Calculated properties

Ag2ZnBr4 (Aem2, orthorhombic), on the lattice of Ag2ZnCl4 | PBEsol (remark: doubtful) | directional harmonic mean hole mass ⟨1/m_h*⟩⁻¹ 0.967 m_0
C4H5BrN2O (P-1, triclinic) | r2SCAN+D3(BJ) | directional harmonic mean hole mass ⟨1/m_h*⟩⁻¹ 3.207 m_0
C6H6In2F2Se4 (P-1, triclinic), at 1 GPa | rVV10 (remark: doubtful) | directional harmonic mean hole mass ⟨1/m_h*⟩⁻¹ 2.329 m_0
nickel selenite (Pnma, orthorhombic) | r2SCAN+rVV10 (remark: not the ground state) | directional harmonic mean hole mass ⟨1/m_h*⟩⁻¹ 2.218 m_0 | largest on-site spin moment 1.708 Bohr magnetons; vs observed: ordered moment = 2.11 μB (perovskite, for Ni, 2.3 K, neutron powder diffraction)